Simulation summary

compound & symmetry & system & method & remark & result & experiment \\
\hline
Zn5In18AlO5N19 & Pm & - & r2SCAN+rVV10 & - & bulk modulus 142 GPa & - \\
rock-salt MnN(211) & Fm$\bar{3}$m & - & r2SCAN meta-GGA & - & surface energy 2.0 J/m² & - \\
Ti$_4$Be$_5$Si$_3$ & P2/m & spin-orbit: if heavy & phonons alone in r2SCAN, at 300 K & - & phonon-limited resistivity at 300 K 19.13 μΩ cm; mean free path of electrons at 300 K in r2SCAN, with any correction for spin-orbit coupling 11.4 nm & - \\
Cs$_4$NiPdSbP$_3$ & Amm2 & - & r2SCAN meta-GGA & - & computed band gap 0.6 eV & - \\
MgAl2Zr7N11 & Cm & - & r2SCAN, from the optical spectrum & - & plasma energy of the free electrons 3.00 eV & - \\
Hf2AlN MAX phase & P63/mmc & (10-11) surface & r2SCAN meta-GGA & - & work function 4.0 eV & - \\
RaPbF$_6$ & P2$_1$/c & - & DD-r2SCANH with spin-orbit coupling & - & excess of the least direct gap over the band gap by DD-r2SCANH 0.00 eV & - \\
LiTiOF3 & Pc & - & r2SCANh & - & computed band gap 4.4 eV & - \\
W$_2$Mn$_3$Os & P6$_3$/mmc & - & r2SCAN meta-GGA & - & shear modulus 133 GPa; Young's modulus 331 GPa & - \\
D024 ZrPt$_3$(20$\bar{2}$1) & P6$_3$/mmc & - & r2SCAN+rVV10 & - & surface energy 2.6 J/m² & - \\
Pt$_2$Te$_3$ & R$\bar{3}$m & - & the Boltzmann equation for a metal (on r2SCAN's electron-phonon coupling, with PBEsol's spin-orbit correction) & - & mean free path of electrons at 300 K in r2SCAN, with any correction for spin-orbit coupling 10.2 nm; phonon-limited resistivity at 300 K in r2SCAN, with any correction for spin-orbit coupling 32.96 μΩ cm; resistivity at 300 K of a square wire 8 nm wide in r2SCAN, with any correction for spin-orbit coupling 48.4 μΩ cm; Drude lifetime of the electrons at 300 K in r2SCAN, with any correction for spin-orbit coupling 17.6 fs; ratio of the highest to the lowest resistivity by direction 4.23; phonon-limited resistivity at 300 K along the best direction 24.57 μΩ cm & - \\
LaBi$_2$ & C2/m & - & r2SCAN meta-GGA & - & shear modulus 24 GPa; Young's modulus 62 GPa & - \\
Zr$_4$O$_5$N$_2$ & Cc & temperature: 300 & Boltzmann equation in PET-MAD, on a structure that the potential relaxed and DFT didn't & - & share of the lattice thermal conductivity that is tunnelling between modes at 300 K by the Boltzmann equation in a learned potential 14.71 %; share of the heat-carrying phonons' scattering that is by four-phonon collisions at 300 K by the Boltzmann equation in a learned potential 2.4 %; free path beyond which half of the heat is carried at 300 K by the Boltzmann equation in a learned potential 73.8 nm; lattice thermal conductivity along a at 300 K by the Boltzmann equation in a learned potential 6.68 W/(m K); lattice thermal conductivity along b at 300 K by the Boltzmann equation in a learned potential 6.93 W/(m K); lattice thermal conductivity along c at 300 K by the Boltzmann equation in a learned potential 8.02 W/(m K) & - \\
GeB39As37Te & P3 & (0001) surface & r2SCAN meta-GGA & may be polar & surface energy 2.0 J/m² & - \\
hcp Ru & P6$_3$/mmc & - & isotropic Eliashberg theory in r2SCAN & - & superconducting temperature by isotropic Eliashberg theory in r2SCAN, with any correction for spin-orbit coupling 1.4 K & - \\
PtAg$_3$ & Pm$\bar{3}$m & - & r2SCAN meta-GGA & - & volume 17 Å³ per atom & - \\
IrN$_2$ & P2$_1$/c & - & r2SCAN meta-GGA & - & bulk modulus 367 GPa & bulk modulus = 428 GPa \\
GaSbTe & R$\bar{3}$m & - & r2SCAN+rVV10 & - & shear modulus 15 GPa; Young's modulus 38 GPa & - \\
Tl2Pd3PtSe6 & R-3m & - & r2SCAN, without spin-orbit coupling, over all directions & - & mean electron effective mass 0.43 electron masses & - \\
YZn$_3$N$_3$ & P6$_3$/mmc & temperature: 300 & Boltzmann equation in PET-MAD, on a structure that the potential relaxed and DFT didn't & - & mean lattice thermal conductivity at 300 K by the Boltzmann equation in a learned potential 7.97 W/(m K); lattice thermal conductivity in its best direction at 300 K by the Boltzmann equation in a learned potential 8.49 W/(m K); lattice thermal conductivity in its worst direction at 300 K by the Boltzmann equation in a learned potential 6.93 W/(m K); ratio of the best direction's lattice thermal conductivity to the worst's at 300 K by the Boltzmann equation in a learned potential 1.23; mean lattice thermal conductivity with one isotope of each element at 300 K by the Boltzmann equation in a learned potential 8.39 W/(m K); mean width of the phonons, as a share of their frequency, at 300 K by the Boltzmann equation in a learned potential 1.91 % & - \\
TbGa3 & P63/mmc & (20-21) surface & r2SCAN meta-GGA & - & work function 4.1 eV & - \\
Pb5Bi4Sn2Te11Se2 & P-1 & temperature: 600, bands: hse06, doping: 19 & Boltzmann transport in two models of scattering (r2SCAN's bands fitted to HSE06's, with spin-orbit coupling) & - & two-signed Seebeck coefficient at 600 K -113 μV/K & - \\
KBa$_3$Hf$_2$Nb$_2$O$_{12}$ & R$\bar{3}$m & - & r2SCAN+rVV10 & - & bulk modulus 183 GPa & - \\
LuPtSn & P$\bar{6}$2m & - & r2SCAN meta-GGA & - & shear modulus 62 GPa; Young's modulus 159 GPa & - \\
ScBi & P63/mmc & - & r2SCAN meta-GGA & - & resistivity at 300 K of a square wire 8 nm wide in r2SCAN 67.0 μΩ cm & - \\
Au2TeI6 & C2/c & - & HSE06 hybrid DFT & - & computed least direct gap 1.66 eV & - \\
ZrNb$_2$C$_3$ & P$\bar{3}$m1 & - & r2SCAN meta-GGA & - & formation energy -0.8 eV per atom & - \\
Al$_3$CrS$_6$ & R3 & - & r2SCAN meta-GGA & - & net magnetic moment 0.0 μB per atom & - \\
CuAl3Sb2Te2 & P-4m2 & - & r2SCAN meta-GGA & - & formation energy -0.3 eV per atom & - \\
ZnAs$_2$Cl$_2$ & P$\bar{3}$m1 & - & rev-vdW-DF2 & - & net magnetic moment 0.0 μB per atom & - \\
Y2Cu3Zn14 & R-3m & - & r2SCAN meta-GGA & - & volume 15 Å³ per atom & - \\
TlSr$_2$LaO$_4$(001) & P4/mmm & - & r2SCAN meta-GGA & - & surface energy 0.1 J/m² & - \\